{"formula": "isolated system of one neutral hydrogen atom and one neutral scandium atom", "case": "lowest-energy electronic solution found, vs. two non-interacting atoms", "xc": "scalar-relativistic PBE0", "remark": "not checked against measurements", "interatomic potential at 0.6 Å [eV]": 39.61, "interatomic potential at 0.7 Å [eV]": 23.57, "interatomic potential at 0.8 Å [eV]": 14.40, "interatomic potential at 0.9 Å [eV]": 8.748, "interatomic potential at 1 Å [eV]": 5.028, "interatomic potential at 1.1 Å [eV]": 2.477}
{"formula": "isolated system of one neutral chlorine atom and one neutral lanthanum atom", "case": "lowest-energy electronic solution found, vs. two non-interacting atoms", "xc": "scalar-relativistic ωB97M-V", "remark": "not checked against measurements", "interatomic potential at 2 Å [eV]": -2.320, "interatomic potential at 2.2 Å [eV]": -4.487}
{"formula": "isolated system of one neutral cobalt atom and one neutral rhodium atom", "case": "lowest-energy electronic solution found, vs. two non-interacting atoms", "xc": "scalar-relativistic r2SCAN", "remark": "not checked against measurements", "interatomic potential at 0.7 Å [eV]": 547.5, "interatomic potential at 0.8 Å [eV]": 310.1}
{"formula": "an isolated pair of neutral C and S atoms", "case": "lowest electronic state found, relative to the separate atoms", "xc": "scalar-relativistic r2SCAN", "remark": "not checked against measurements; the basis may hold a barely bound electron too tightly", "interatomic potential at 0.15 Å [eV]": 3814.4}
{"formula": "isolated system of one neutral magnesium atom and one neutral zirconium atom", "case": "lowest-energy electronic solution found, vs. two non-interacting atoms", "xc": "scalar-relativistic Hartree-Fock", "remark": "not checked against measurements", "interatomic potential at 0.2 Å [eV]": 9062.7, "interatomic potential at 0.25 Å [eV]": 5620.5, "interatomic potential at 0.3 Å [eV]": 3661.8, "interatomic potential at 0.35 Å [eV]": 2507.9, "interatomic potential at 0.4 Å [eV]": 1796.4, "interatomic potential at 0.45 Å [eV]": 1329.6}
{"formula": "isolated neutral Ti–Ti atom pair", "case": "lowest-energy electronic solution found, vs. two non-interacting atoms", "xc": "scalar-relativistic Hartree-Fock", "remark": "not checked against measurements", "interatomic potential at 1.8 Å [eV]": 5.142}
{"formula": "isolated system of one neutral aluminum atom and one neutral cadmium atom", "case": "lowest-energy electronic solution found, vs. two non-interacting atoms", "xc": "scalar-relativistic CCSD(T)", "remark": "not checked against measurements", "interatomic potential at 1.1 Å [eV]": 67.21, "interatomic potential at 1.2 Å [eV]": 43.90, "interatomic potential at 1.3 Å [eV]": 29.41, "interatomic potential at 1.4 Å [eV]": 20.18, "interatomic potential at 1.5 Å [eV]": 13.95, "interatomic potential at 1.6 Å [eV]": 9.688}
{"formula": "isolated system of one neutral zinc atom and one neutral tantalum atom", "case": "lowest-energy electronic solution found, vs. two non-interacting atoms", "xc": "scalar-relativistic r2SCAN", "remark": "not checked against measurements; lacks spin-orbit coupling, which matters here", "interatomic potential at 1 Å [eV]": 157.3, "interatomic potential at 1.1 Å [eV]": 98.48, "interatomic potential at 1.2 Å [eV]": 62.46, "interatomic potential at 1.3 Å [eV]": 40.17, "interatomic potential at 1.4 Å [eV]": 26.20, "interatomic potential at 1.5 Å [eV]": 17.25}
{"formula": "isolated system of one neutral fluorine atom and one neutral antimony atom", "case": "lowest-energy electronic solution found, vs. two non-interacting atoms", "xc": "scalar-relativistic PBE0", "remark": "not checked against measurements", "interatomic potential at 0.5 Å [eV]": 914.2, "interatomic potential at 0.6 Å [eV]": 513.1, "interatomic potential at 0.7 Å [eV]": 305.3, "interatomic potential at 0.8 Å [eV]": 191.2, "interatomic potential at 0.9 Å [eV]": 122.2, "interatomic potential at 1 Å [eV]": 74.30}
{"formula": "an isolated pair of neutral Ne and Os atoms", "case": "lowest electronic state found, relative to the separate atoms", "xc": "scalar-relativistic ωB97M-V", "remark": "not checked against measurements; lacks spin-orbit coupling, which matters here", "interatomic potential at 2.6 Å [eV]": 0.244, "interatomic potential at 2.8 Å [eV]": 0.124, "interatomic potential at 3 Å [eV]": 0.057}
{"formula": "isolated system of one neutral boron atom and one neutral rhodium atom", "case": "lowest-energy electronic solution found, vs. two non-interacting atoms", "xc": "scalar-relativistic CCSD(T)", "remark": "not checked against measurements", "interatomic potential at 0.9 Å [eV]": 49.48, "interatomic potential at 1 Å [eV]": 25.86, "interatomic potential at 1.1 Å [eV]": 12.22, "interatomic potential at 1.2 Å [eV]": 4.261, "interatomic potential at 1.3 Å [eV]": -0.398, "interatomic potential at 1.4 Å [eV]": -3.073}
{"formula": "isolated system of one neutral barium atom and one neutral hafnium atom", "case": "lowest-energy electronic solution found, vs. two non-interacting atoms", "xc": "scalar-relativistic LDA", "remark": "not checked against measurements; lacks spin-orbit coupling, which matters here", "interatomic potential at 1.1 Å [eV]": 195.7, "interatomic potential at 1.2 Å [eV]": 129.4, "interatomic potential at 1.3 Å [eV]": 86.59, "interatomic potential at 1.4 Å [eV]": 57.52, "interatomic potential at 1.5 Å [eV]": 38.13, "interatomic potential at 1.6 Å [eV]": 25.16}